Computed values

HISS run on Ag5Sr [F-43m, no. 216], at 1 gigapascals finished: lowest optical phonon at the zone centre (negative if imaginary) = 52.30 cm⁻¹
r²SCAN run on InS6Sc3Tl2 [C2/m, no. 12] finished: lowest optical phonon at the zone centre (negative if imaginary) = -42.09 cm⁻¹
GGA-PBEsol run on Au2VZr5 [P-4m2, no. 115] (remark: not the ground state) finished: lowest optical phonon at the zone centre (negative if imaginary) = 86.45 cm⁻¹
GGA-PBEsol run on Ag2MgSe4Ti [I-4, no. 82], +2.25% [110]/[001] shear strain finished: lowest optical phonon at the zone centre (negative if imaginary) = 22.85 cm⁻¹, mean electronic relative permittivity = 8.855, long-wavelength refractive index (mean over directions) = 2.976
SevenNet-l3i5 (machine-learned potential) run on ClK2NaO [P4/mbm, no. 127] finished: lowest optical phonon at the zone centre (negative if imaginary) = 24.65 cm⁻¹
GGA-PBEsol run on C5CrSi3Ti [P3m1, no. 156], (0001)-plane biaxial strain: -1% finished: lowest optical phonon at the zone centre (negative if imaginary) = 72.35 cm⁻¹
GGA-PBEsol run on F6GaRbSn [P1, no. 1] finished: lowest optical phonon at the zone centre (negative if imaginary) = 51.32 cm⁻¹, mean electronic relative permittivity = 2.535, long-wavelength refractive index (mean over directions) = 1.592
BLYP run on AlB2GaP4 [Pm, no. 6], (100)-plane biaxial strain: -2.4% finished: lowest optical phonon at the zone centre (negative if imaginary) = 98.45 cm⁻¹
GGA-PBEsol run on CuGeTi [P4/nmm, no. 129] finished: lowest optical phonon at the zone centre (negative if imaginary) = 109.9 cm⁻¹, resistivity from phonons at 300 K (in the basal plane) = 14.42 μΩ cm, resistivity from phonons at 300 K (along c) = 13.82 μΩ cm, electron-phonon coupling constant λ = 0.212, electrons' mean free path at 300 K = 9.751 nm
r²SCAN run on chalcopyrite silver aluminum telluride, (110)-plane biaxial strain: -0.8% finished: lowest optical phonon at the zone centre (negative if imaginary) = 30.56 cm⁻¹, mean electronic relative permittivity = 7.586, long-wavelength refractive index (mean over directions) = 2.754
GGA-PBEsol run on Hf2SnZn2 [Cmmm, no. 65] finished: lowest optical phonon at the zone centre (negative if imaginary) = 81.26 cm⁻¹, electron-phonon coupling constant λ = 0.323, electrons' mean free path at 300 K = 6.261 nm
GGA-PBEsol run on strontium orthostannate [Cmce, no. 64], at 10 gigapascals finished: lowest optical phonon at the zone centre (negative if imaginary) = 51.61 cm⁻¹